rev-vdW-DF2 run on ordered Sn0.5Ge0.5O in Cm, monoclinic finished: E_form = -1.26 eV atom⁻¹
rev-vdW-DF2 run on NbWSi4 in C2/m, monoclinic, uniaxial [010] strain of +1.5%, laterally clamped finished: calculated VBM–CBM gap = 0.00 eV
PET-OMat-S (machine-learned potential) run on MgCo3O4 in P3m1, trigonal finished: elastic constant C44 = 25.25 GPa
revPBE run on Cd2Si2As3I3 in Cm, monoclinic (remark: doubtful) finished: average DOS within approximately ±0.2 eV of the Fermi level = 0.193 states/eV per atom
DFT-PBEsol run on CsAuSe in Cmcm, +1.5% biaxial strain in the (001) plane finished: effective mass of electrons = 0.35 mₑ
DFT (r2SCAN) run on BeSc2P2Te in P-6m2, hexagonal finished: calculated direct band gap = 1.617 eV
Stillinger-Weber (force field) run on Cd4SeSTe2 in Pm, +1.2% biaxial strain in the (001) plane finished: strain energy per atom = 2.425 meV/atom, half-trace of the in-plane stress tensor (compression negative) = 1.078 GPa
DFT-PBE run on TiSiC2 in P3m1, +1% uniaxial strain along [0001] finished: strain energy per atom = 0.434 meV/atom, uniaxial tensile stress (negative in compression) = 1.535 GPa
rev-vdW-DF2 run on Ru3HgC in Pm-3m, -2% uniaxial strain along [110] (remark: doubtful) finished: largest local spin magnetic moment μ_spin = 0.000 μ_B, strain energy per atom = 4.700 meV/atom, uniaxial tensile stress (negative in compression) = -5.570 GPa
DFT-PBEsol run on zirconium ditelluride (ZrTe2), ultrathin sheet, strained +6% along both in-plane axes finished: strain energy per atom = 47.63 meV/atom, mean in-plane 2D stress (positive = tensile) = 2.773 N/m
MACE-MPA-0 (machine-learned potential) run on LaMn2Co3 in P6/mmm, hexagonal (remark: without LO-TO splitting) finished: highest phonon wavenumber at q = 0 (without LO–TO splitting) = 278 1/cm
r2SCAN+D3(BJ) run on In3GaSe2S2 in R3m, +0.8% biaxial strain in the (0001) plane finished: volume per atom = 26.9 Å³ per atom
DFT (r2SCAN) run on V3C2F in P-4m2, tetragonal finished: average DOS within approximately ±0.2 eV of the Fermi level = 0.555 states/eV per atom, spin polarization near EF = 6.20 %, largest local spin magnetic moment μ_spin = 1.264 μ_B
DFT-PBEsol run on Ag3Cu3Sn2 in Pmm2, at 10 GPa finished: maximum first-shell bond length around silver = 2.917 angstrom, ΔV/V0 = -7.087 %
DFT-PBE run on LaLiOS in P4/nmm, tetragonal finished: D_calc = 4.539 g cm⁻³, mean nearest-neighbour distance = 2.413 angstrom, lattice constant a = 4.021 angstrom, unit-cell edge length c = 8.775 angstrom, average distance from the Li site to its 4 nearest neighbors = 2.457 angstrom
DFT-PBEsol run on Al4P2AsSb in Pmm2, +3% uniaxial strain along [001], other dimensions held finished: mean nearest-neighbour distance = 2.458 angstrom, shortest Al nearest-neighbour distance = 2.429 angstrom, maximum first-shell bond length around aluminum = 2.643 angstrom
DFT-PBEsol run on Cs2YAsSe in P-6m2, hexagonal, +1.6% [11-20] uniaxial strain finished: strain energy per atom = 0.125 meV/atom, uniaxial tensile stress (negative in compression) = 0.067 GPa
DFT-PBEsol run on ordered Cd1.5Mg0.5SnO4 in Pm, monoclinic, -2% biaxial strain parallel to (100) (remark: doubtful) finished: orientationally averaged effective hole mass (harmonic average) = 2.575 mₑ, strain energy per atom = 7.944 meV/atom
DFT-PBE run on ordered PbS0.5Te0.5 in Pmm2, orthorhombic, -3% biaxial strain parallel to (100) (remark: doubtful) finished: orientationally averaged effective hole mass (harmonic average) = 0.201 mₑ
DFT-PBEsol run on TiWCo3Al3 in R-3m, rhombohedral finished: volume per atom = 12.9 Å³ per atom
DFT-PBEsol run on Ag2AlGaSe4 in I-4 finished: Debye temperature ΘD from the average sound velocity = 213.8 K
DFT-PBE run on K2CoTiO4 in Pmm2, at 12 GPa (remark: doubtful) finished: total magnetic moment per atom = 0.03 μB/atom
rev-vdW-DF2 run on Ga3SbB2N6 in P3m1 finished: average DOS within approximately ±0.4 eV of the Fermi level = 0.214 states/eV per atom
PET-MAD-S 1.6 (machine-learned potential) run on Sc5YN6 in C2/m finished: minimum optical phonon frequency ω_min at the Γ point (imaginary modes negative) = 172.1 1/cm
PBE+D3(BJ) run on HfSTe in P-6m2, hexagonal finished: D_calc = 7.626 g cm⁻³, mean nearest-neighbour distance = 2.726 angstrom, lattice constant a = 3.616 angstrom, unit-cell edge length c = 13.01 angstrom, average distance from the Hf site to its 6 nearest neighbors = 2.726 angstrom
DFT-PBEsol run on ScTaAl2 in Pmn21, orthorhombic, (001)-plane biaxial strain: +2%, cell clamped out of plane finished: mean nearest-neighbour distance = 2.673 angstrom, shortest Ta nearest-neighbour distance = 2.709 angstrom, maximum first-shell bond length around tantalum = 2.982 angstrom
DFT-PBE run on HfWVC3 in P-3m1, trigonal, at a pressure of 5 GPa (remark: without LO-TO splitting) finished: highest phonon wavenumber at q = 0 (without LO–TO splitting) = 703 1/cm
optB88-vdW run on LaIr3Ge2 in P6/mmm, hexagonal finished: volume per atom = 18.3 Å³ per atom
AM05 run on layered hexagonal scandium mononitride, -2% [0001] uniaxial strain (remark: doubtful: it includes the strain energy of another functional's geometry) finished: strain energy per atom = 7.319 meV/atom
DFT-PBE run on C2GeSi in C2/m, at 3 GPa finished: volume per atom = 11.1 Å³ per atom
HSEsol run on ordered WS1.5Se0.5, ultrathin sheet finished: calculated VBM–CBM gap = 2.37 eV
rev-vdW-DF2 run on PbAl2HfO6 in P4/mmm, tetragonal finished: calculated direct band gap = 3.096 eV